Simulation summary

[PBE+D3(BJ)] WMoS4 in P-6m2: unit-cell edge length a = 3.152 Å, cell length c = 12.12 Å, mass per unit volume = 6.501 g/cm3, avg. NN distance r_NN = 2.404 Å, mean bond length at the Mo site for 6-fold coordination = 2.400 Å
[PBEsol] HgMnTe2(11-20) in R3m, rhombohedral, thickness t = 9.1 Å (remark: not the ground state): surface energy per unit area = 0.27 J m-2
[AIREBO (force field)] lonsdaleite (carbon), neutral single vacancy, 72-atom host supercell, chemical potentials taken from the elemental phases: defect formation energy = 6.18 eV [measured: C (graphite, P63/mmc): vacancy formation energy = 7 eV (for C)]
[HSE06] HgSeTeZn(11-20) in R3m, rhombohedral, thickness t = 4.4 Å: E_vac − E_CBM = 3.48 eV
[r²SCAN+D3(BJ)] CGe2Si2Sn(010) in Cm, monoclinic, thickness t = 5.5 Å: E_vac − E_F = 4.57 eV
[LDA] AgAu2Sn(11-20) in P-6m2, hexagonal, thickness t = 8.3 Å: avg. NN distance r_NN = 2.707 Å, extent of the slab's atomic coordinates along the surface normal = 7.294 Å, smallest interatomic separation = 2.688 Å
[WC] CuPt-ordered AsGa2P, neutral arsenic monovacancy, 28-atom host supercell, chemical potentials taken from the elemental phases (remark: doubtful: it includes the strain energy of another functional's geometry): defect formation energy = 2.33 eV
[r2SCAN] Mn2P2PtRu in Pmn21, orthorhombic, substitutional cobalt impurity at the manganese site (3-fold site), 12.5% Co substitution: average DOS within approximately ±0.4 eV of the Fermi level = 0.372 states/eV per atom, spin polarisation near the Fermi level = -23.29 %, cell spin magnetic moment = 23.69 μ_B, largest local spin magnetic moment μ_spin = 3.392 μ_B
[PBE+D3(BJ)] Se4TaW in P-6m2, hexagonal, substitutional bismuth impurity at the selenium site (next to 3 Ta), 25% Bi substitution: average DOS within approximately ±0.4 eV of the Fermi level = 0.226 states/eV per atom
[RPBE] Mo3N4W in P-3m1, trigonal, substitutional niobium impurity at the tungsten site, substitution level 1/4: average DOS within approximately ±0.4 eV of the Fermi level = 0.414 states/eV per atom
[PET-OMat-S (machine-learned potential)] Ge2SeSnTe2 in P3m1, trigonal, substitutional antimony impurity at the germanium site (3-fold site), substitution level 1/8: substitution energy = 0.41 eV
[MACE-MPA-0 (machine-learned potential)] hcp Zn in P63/mmc, (0001) surface, 16.2 Å film: surface energy per unit area = 0.32 J m-2 [measured: surface energy = 0.575 J/m² (hcp, single crystal, (0001) face, cleavage)]